DFT results

formula & symmetry & system & method & remark & result \\
\hline
α-PbO2-type TiO2 with 2 Al substituted for Ti and 1 O vacancy per 12 formula units & - & disorder modeled by one quasirandom supercell at zero stress & HSE06 on r2SCAN+rVV10 geometries & the same calculation in r2SCAN+rVV10 missed its lab check; these methods wrongly put other TiO2 phases below rutile; the α-PbO2-type cell's phonons weren't tested & energy relative to the rutile phase 24.0 meV per formula unit \\
dried amorphous SiO2 surface exposing strained Si sites (free OH density 1.4 nm⁻²) & - & reaction O-H* + Hf(NMe2)4 → O-Hf(NMe2)3* + HNMe2 (Hf(NMe2)4 = tetrakis(dimethylamido)hafnium) at a full inhibitor layer of butanethiol (bound by BuSH → C4H9S* + H*; 0.7 per nm²), 1.45 nm² surface unit cell, gas-phase pressure of 10 Pa & transition-state theory on optB88-vdW//r2SCAN+rVV10 & not checked against measurements; from a constrained structure, not a true saddle; one patch of a glass that a learned potential made; the slab has a lower form; with estimated vibrations & Arrhenius activation energy of the reaction from the adsorbed state (250 °C) 0.96 eV; log10 of the rate constant of the reaction from the adsorbed state in s⁻¹ (250 °C) 3.9; log10 of the reverse rate constant in s⁻¹ (250 °C) 1.6; log10 of the reaction probability per collision (250 °C) -0.9 \\
V_O near the m-ZrO2(001)/a-SiO2 interface & - & m-ZrO2, 5.9 Å from interface 1, 3×Zr coordination & TASK & one site in one model; one charge is only metastable; the same calculation in HSE06 missed its lab check & transition level above valence band of monoclinic ZrO2 (-1/-2) 4.92 eV \\
bond cleavage in Ta(NH2)Cl4* yielding Ta(NH2)Cl3* + Cl* on ε-TaN(10-11) terminated by N atoms & - & - & harmonic transition-state theory on r2SCAN+rVV10//rev-vdW-DF2 & the same calculation in rev-vdW-DF2 missed its lab check on barriers; a bond is so stretched that an adsorbate may be little more than its pieces & log10 of the forward rate constant in s⁻¹ (200 °C) 12.0; log10 of the forward rate constant in s⁻¹ (300 °C) 12.1; log10 of the forward rate constant in s⁻¹ (400 °C) 12.1 \\
pristine Ag(111) & - & ordered monolayer of the thiol C4H10S (R-SH → RS* + ½ H2, R = butyl), 4.63 molecules/nm², 1 per cell & rev-vdW-DF2 & this kind of calculation missed its lab check; without the metal adatoms that real thiolates bind; such tilts were far too large & tilt of the tails from the surface normal 43 degrees \\
silicon (100)-(2×1) surface, dimer dangling bonds each saturated by one H & - & reaction Si-H* + SiMe3(NMe2) → Si-NMe2* + SiHMe3 (ligand's swap with surface hydrogen), 1.18 nm² surface cell & r2SCAN+rVV10 & - & length of the new Si-N bond in the product 1.73 Å \\
bare W(110) surface & - & reaction HfCp(NMe2)3 → C11H22HfN3* + H* (by C-H scission; HfCp(NMe2)3 = (cyclopentadienyl)tris(dimethylamido)hafnium) at a full inhibitor layer of butylamine (bound by BuNH2 → C4H10N* + ½ H2; 6.1 per nm²), less one molecule per cell,, 1.48 nm² surface unit cell, gas-phase pressure of 10 Pa & transition-state theory on r2SCAN+rVV10 & not checked against measurements; from a constrained structure, not a true saddle; the final products' energy is unknown; the inhibitors move aside, over an unknown barrier; with estimated vibrations & log10 of the net rate per site in s⁻¹, ignoring competing reactions (150 °C) -62.6; log10 of the net rate per site in s⁻¹, ignoring competing reactions (250 °C) -52.0; log10 of the net rate per site in s⁻¹, ignoring competing reactions (350 °C) -44.8 \\
amorphous In-Ga-O with In:Ga = 1:2 & - & O atom (bonded to 2 In and 1 Ga; 3.77 Å from the defect) at an O vacancy (charge +2; the missing O was bonded to 1 In and 2 Ga; nearest metals Ga at 1.7 Å, Ga at 1.9 Å, In at 2.2 Å, In at 3.2 Å and Ga at 3.5 Å) & r2SCAN & not checked against measurements; a learned potential made the glass; without the cell's charged background, about 0.2 eV higher per unit of positive charge; with the core hole its sign may differ & initial-state O 1s binding-energy shift (relative to its element's mean in the defect-free film) -0.82 eV; initial-state O 1s binding-energy shift (relative to the same atom without the defect) 0.00 eV \\
amorphous In-Ga-Zn-O (In:Ga:Zn = 1:3:2) & - & O atom (of a hydroxyl; neighbours Ga at 1.87 Å (which has 5 O); H at 0.969 Å; 0.97 Å from the defect) at interstitial H (charge -1; as a hydroxyl; nearest metals Ga at 2.4 Å, Zn at 2.6 Å, In at 3.0 Å, Ga at 3.1 Å and Zn at 3.3 Å) & r2SCAN & not checked against measurements; a learned potential made the glass; metals trap two of the electrons, and in HSE06 such forms are almost never as stable as charge +1; includes a lasting rearrangement of the glass; without the cell's charged background, about 0.2 eV higher per unit of positive charge; with the core hole its sign may differ & initial-state O 1s binding-energy shift (relative to its element's mean in the defect-free film) 0.29 eV; initial-state O 1s binding-energy shift (relative to the same atom without the defect) 1.09 eV \\
amorphous InGaZnO4 of low density (4.75 g/cm³) & - & In atom (neighbours O at 1.98, 2.03, 2.09 and 2.21 Å; nearest metal Zn at 2.91 Å; 2.33 Å from the defect) at an O vacancy (charge +1; the missing O was bonded to 2 In and 1 Ga; nearest metals Ga at 1.7 Å, In at 2.0 Å, In at 2.3 Å, Ga at 3.3 Å and Zn at 3.8 Å) & HSE06 on r2SCAN geometries & a learned potential made the glass; this form is never the stable one in HSE06 & net s spin on the atom (in its PAW sphere) 0.003 electrons; net p spin on the atom (in its PAW sphere) 0.001 electrons; net d spin on the atom (in its PAW sphere) 0.003 electrons \\
cubic gallium(III) nitride & F-43m & oxygen replacing nitrogen at the intrinsic stacking fault on the (111) plane, q = +1 & HSE06 on r2SCAN geometries & not checked against measurements & segregation energy (on the site nearest the fault plane, negative if bound, from the side of the polar fault on which the guest's energy is lower) 0.105 eV; segregation energy (on the lowest site near the fault, negative if bound, from the side of the polar fault on which the guest's energy is lower) -0.009 eV \\
tetragonal (P42/nmc) phase of Hf0.5Zr0.5O2 doped with Ba on 3.12% of cation sites, with 1.56% of the O sites vacant for charge compensation & - & ε_xx = ε_yy = +2% referred to the polar phase's (111) plane, this phase's own lowest-energy orientation, one SQS realization, Zr16Hf15BaO63 & r2SCAN+rVV10 & the tetragonal cell is distorted, and is tetragonal only on average & mean Bader charge of Ba 1.55 e; mean Bader charge of Hf 2.73 e; mean Bader charge of Zr 2.69 e; mean Bader charge of O -1.36 e \\